First-principles data

We ran r²SCAN on HfPtNiGa (P-6m2) and found that its e-ph resistivity at 300 K (I ∥ ab) is 18.18 micro-ohm cm, its phonon-limited resistivity along the c axis at 300 K is 57.52 micro-ohm cm, its λep is 0.391 and its electronic mean free path ℓ at 300 K is 6.689 nm.
When LaAlGe₂ (P-3m1) is calculated with r²SCAN, the e-ph resistivity at 300 K (I ∥ ab) is 73.44 micro-ohm cm, the phonon-limited resistivity along the c axis at 300 K is 489.5 micro-ohm cm, the λep is 1.047 and the electronic mean free path ℓ at 300 K is 2.777 nm.
When Mg₂TiRh₄In (P4/mmm) is calculated with r²SCAN, the e-ph resistivity at 300 K (I ∥ ab) is 7.041 micro-ohm cm, the phonon-limited resistivity along the c axis at 300 K is 5.996 micro-ohm cm, the λep is 0.088 and the electronic mean free path ℓ at 300 K is 35.96 nm.
When Hf₃BC₃ (P4/mmm) is calculated with GGA-PBEsol, the e-ph resistivity at 300 K (I ∥ ab) is 23.17 micro-ohm cm, the phonon-limited resistivity along the c axis at 300 K is 39.52 micro-ohm cm, the λep is 0.557 and the electronic mean free path ℓ at 300 K is 9.753 nm.
We ran r²SCAN on HfZrN₂ (P4/mmm) and found that its e-ph resistivity at 300 K (I ∥ ab) is 15.03 micro-ohm cm, its phonon-limited resistivity along the c axis at 300 K is 14.80 micro-ohm cm, its λep is 0.888 and its electronic mean free path ℓ at 300 K is 4.578 nm.
We ran r²SCAN on CdSc₂O (R3m) (on the lattice of MgSc2O) and found that its e-ph resistivity at 300 K (I ∥ ab) is 45.24 micro-ohm cm, its phonon-limited resistivity along the c axis at 300 K is 199.7 micro-ohm cm, its λep is 0.614 and its electronic mean free path ℓ at 300 K is 3.602 nm.
When Hf₄RhPd (P4/mmm) is calculated with r²SCAN, the e-ph resistivity at 300 K (I ∥ ab) is 23.76 micro-ohm cm, the phonon-limited resistivity along the c axis at 300 K is 46.94 micro-ohm cm, the λep is 0.477 and the electronic mean free path ℓ at 300 K is 4.775 nm.
We ran r²SCAN on HfZr₂Ag (P4/mmm) and found that its e-ph resistivity at 300 K (I ∥ ab) is 33.66 micro-ohm cm, its phonon-limited resistivity along the c axis at 300 K is 57.47 micro-ohm cm, its λep is 0.351 and its electronic mean free path ℓ at 300 K is 5.317 nm.
We ran r²SCAN on Sc₂Zn (I4/mmm) (on the lattice of Hf2Zn) and found that its e-ph resistivity at 300 K (I ∥ ab) is 87.22 micro-ohm cm, its phonon-limited resistivity along the c axis at 300 K is 59.09 micro-ohm cm, its λep is 0.425 and its electronic mean free path ℓ at 300 K is 2.637 nm.
When PdAg (P-6m2) is calculated with r²SCAN, the e-ph resistivity at 300 K (I ∥ ab) is 3.928 micro-ohm cm, the phonon-limited resistivity along the c axis at 300 K is 2.873 micro-ohm cm, the λep is 0.148 and the electronic mean free path ℓ at 300 K is 34.67 nm.
We ran r²SCAN on MgIr2ZnGa2 (P-3m1) and found that its e-ph resistivity at 300 K (I ∥ ab) is 15.99 micro-ohm cm, its phonon-limited resistivity along the c axis at 300 K is 34.81 micro-ohm cm, its λep is 0.563 and its electronic mean free path ℓ at 300 K is 6.241 nm.
We ran r²SCAN on Hf₃NbN₄ (P-6m2) and found that its e-ph resistivity at 300 K (I ∥ ab) is 143.5 micro-ohm cm, its phonon-limited resistivity along the c axis at 300 K is 25.48 micro-ohm cm, its λep is 0.815 and its electronic mean free path ℓ at 300 K is 3.253 nm.
When Ti4CAs2N (P-3m1) (on the lattice of Ti4CSb2N) is calculated with GGA-PBEsol, the e-ph resistivity at 300 K (I ∥ ab) is 39.29 micro-ohm cm, the phonon-limited resistivity along the c axis at 300 K is 59.57 micro-ohm cm, the λep is 0.628 and the electronic mean free path ℓ at 300 K is 3.682 nm.
When Ta₂Mo₂C₃ (R3m) is calculated with GGA-PBEsol, the e-ph resistivity at 300 K (I ∥ ab) is 33.08 micro-ohm cm, the phonon-limited resistivity along the c axis at 300 K is 108.0 micro-ohm cm, the λep is 0.616 and the electronic mean free path ℓ at 300 K is 3.295 nm.
When Ta₃RuN₄ (P-3m1) (on the lattice of Mo3RuN4) is calculated with r²SCAN, the e-ph resistivity at 300 K (I ∥ ab) is 45.84 micro-ohm cm, the phonon-limited resistivity along the c axis at 300 K is 289.7 micro-ohm cm, the λep is 1.480 and the electronic mean free path ℓ at 300 K is 3.127 nm.
We ran r²SCAN on Ti₄AlAsN₂ (P-6m2) and found that its e-ph resistivity at 300 K (I ∥ ab) is 35.83 micro-ohm cm, its phonon-limited resistivity along the c axis at 300 K is 45.75 micro-ohm cm, its λep is 0.362 and its electronic mean free path ℓ at 300 K is 6.442 nm.